Simulation summary

| Compound | Space group | Method | Relative contribution of polar optical phonons to hole scattering in the pure crystal at 900 K [%] | Best-to-worst-axis S²σ ratio at 900 K from AMSET, at the hole concentration that maximises the best-axis S²σ | (S²σ)_max for hole doping along the highest-PF axis (AMSET, T = 900 K) [μW/(cm K²)] | σ (p = 10¹⁹ cm⁻³, 900 K, AMSET) [S/cm] | μh (p = 10¹⁹ cm⁻³, 900 K, AMSET) [cm² V⁻¹ s⁻¹] |
|---|---|---|---|---|---|---|---|
| NaBeSb | P63/mmc | AMSET without the carriers' screening of phonons (r²SCAN's bands fitted to HSE06's, with spin-orbit coupling) | 93 | 3.0 | 25.8 | 38 | 23 |
| tetragonal MgTl2SiTe4 | I-42m | AMSET without the carriers' screening of phonons (r²SCAN's bands fitted to HSE06's, with spin-orbit coupling) | 96 | 1.4 | 4.3 | 5 | 3 |
| CdCN2 | R-3m | AMSET without the carriers' screening of phonons (r²SCAN's bands fitted to HSE06's, with spin-orbit coupling) | 97 | 1.8 | 22.3 | 3 | 2 |
| orthorhombic lead bromochloride | Pnma | AMSET without the carriers' screening of phonons (r²SCAN's bands fitted to HSE06's, with spin-orbit coupling) | 99 | 2.6 | 1.9 | 1 | 0.0 |